First-principles data

interstitial H in the subsurface of Al-terminated Al3Ti(110), most stable subsurface site at depths of 2.15 to 4.3 Å, 1.4 H per nm² by BEEF-vdW on rescaled rev-vdW-DF2 geometries (remark: the same calculation in rev-vdW-DF2 missed its lab check on pure metals) -> H solution energy relative to half a gas-phase H2 molecule (negative if exothermic) 0.28 eV, energy referenced to hydrogen adsorbed on the surface 0.28 eV
[MoOCl2(OH)(H2O)2] in aqueous solution, spin-1/2, in a distorted octahedral environment by ωB97M-V/SMD//B3LYP-D4 with no outer waters -> lowest Wiberg index of any molybdenum–chlorine bond 0.59, largest Mo–Cl Wiberg bond order 0.70, molybdenum–oxo Wiberg bond order (WBO) 1.98, WBO(Mo–OH) 0.76, lowest Mo–OH2 Wiberg bond index 0.18, maximum Mo–OH₂ Wiberg bond index 0.30